First-principles data

Crystal	Symmetry	System	Functional	Remark	Result
bare, unpassivated (101) surface of the anatase polymorph of TiO2	-	surface Ti atom (bonded to 5 O, and to C of the adsorbate; 0.7 Å below the adsorbate-free surface's top heavy atom; one of 2 alike) beside intact adsorbed MgCp2, surface coverage 0.86 nm⁻²	r²SCAN on r²SCAN+rVV10 geometries	partly dissociated, with a bond stretched by over 18%; less sure, as electrons probably drifted into a level that the hole pulls down	Ti Bader charge (core-hole state, incl. hole charge) 1.99 e
clean TiN(100) slab	-	surface Ti atom (bonded to 5 N, and to N of the adsorbate; 0.2 Å above the adsorbate-free surface's top heavy atom) beside the adsorbed product of the step SiMe3(NHSiMe3) → SiMe3* + NHSiMe3*, surface coverage 0.86 nm⁻²	r²SCAN on r²SCAN+rVV10 geometries	the program warned about the relaxation's electronic state; the product may have lower forms	initial-state Bader charge of Ti (no core hole) 1.97 e; Ti Bader charge (core-hole state, incl. hole charge) 1.60 e
amorphous Ta2O5 film with TiN(001) top and bottom electrodes and 5.2 × 10¹⁴ cm⁻² of extra oxygen	-	Ti atom (bonded to 1 O at 1.81 Å and 5 N at 2.04 to 2.23 Å; bonded to the added O; in the electrode's outer plane) at interstitial O (1.8 Å into the amorphous Ta2O5 from the electrode's outer plane) in a stack	r2SCAN	one small model of the interface; includes a wider rearrangement of the stack; atoms move off their sites	ground-state atoms-in-molecules (AIM) charge on Ti 2.06 e
bare C54-TiSi2(001)	-	surface Ti atom (bonded to 8 Si, and to Cl of the adsorbate; 0.1 Å above the adsorbate-free surface's top heavy atom; one of 2 alike) beside reacted MoCl5 (split into Cl3Mo (on Si and Ti) and 2 × Cl (on Ti)), coverage 0.64 per nm²	r²SCAN on r²SCAN+rVV10 geometries	the thin slab distorts; the surface is metastable, as it has a lower form; may be in another magnetic state; other products may be lower	initial-state Bader charge of Ti (no core hole) 1.40 e; Ti Bader charge (core-hole state, incl. hole charge) 0.99 e
Ti atom dissolved interstitially in amorphous HfAl2O5	-	charge q = 0, average of all cells	r2SCAN	a learned potential made the glass; charge or spin leaves the guest in some cells	Bader atomic charge of Ti at the TS of the hop 1.24 e; net spin moment at the transition state of migration 1 Bohr magnetons; distance from Ti to its nearest atom at the transition state of migration 1.98 angstrom; elastic strain energy of the glass network at the migration transition state 7.50 eV
cubic AlSc	Pm-3m	substitutional Ti on the Al site (Ti_{Al})	r2SCAN	-	partial charge on titanium from Bader analysis 0.16 e; Ti site moment, m(Ti) 1.69 Bohr magnetons; relaxation volume ΔV_rel 5.6 Å³; shortest Ti-Sc interatomic distance 2.95 angstrom; shortest Ti-Al interatomic distance 3.28 angstrom
tetragonal Ta4N3	I4/mmm	Ti interstitial migration, NaCl-derived structure with ordered structural vacancies	r2SCAN	-	q_Bader(Ti) at the transition state 1.40 e; μ(Ti) at the transition state 0 Bohr magnetons; relaxation volume at the saddle point 17.9 Å³; nearest titanium-nitrogen distance at the transition state 2.09 angstrom
bare alpha-Al2O3 (0001)	-	Ti atom (bonded to 4 Br, and to 3 O of the surface) of intact adsorbed TiBr4, surface coverage 0.73 nm⁻²	r²SCAN on r²SCAN+rVV10 geometries	partly dissociated, with a bond stretched by over 18%; less sure, as electrons probably drifted into a level that the hole pulls down	Ti Bader charge (core-hole state, incl. hole charge) 1.73 e; Bader electron gain ΔN of the adsorbate in response to core ionization (overestimates the transferred charge) 0.61
cubic RuSi	Pm-3m	Ti diffusion by exchange with a vacancy, on the Ru sublattice, in a pair with one Ru vacancy	r2SCAN	-	q_Bader(Ti) at the transition state 1.12 e; μ(Ti) at the transition state 0.19 Bohr magnetons; relaxation volume at the saddle point 6.0 Å³; nearest titanium-silicon distance at the transition state 2.49 angstrom; nearest titanium-ruthenium distance at the transition state 2.97 angstrom
cubic NbC	Fm-3m	Ti diffusion by exchange with a vacancy, on the Nb sublattice, in a pair with one Nb vacancy	r2SCAN	-	titanium Bader net charge in the minimum-energy state 1.77 e; local magnetic moment on Ti in the most stable configuration 0 Bohr magnetons; ΔV_rel (ground state) -5.1 Å³; d_min(Ti-C) in the lowest-energy configuration 2.21 angstrom
bixbyite In2O3	Ia-3	substitutional Ga on the In site neighboring substitutional Ti on the In site (Ga_{In}–Ti_{In}), charge +1, on the In site with 6 O at 2.13 to 2.23 Å, atom: Ti with 6 O at 1.86 to 2.17 Å, part of the defect	r2SCAN	-	ground-state partial charge on titanium from Bader analysis 2.31 e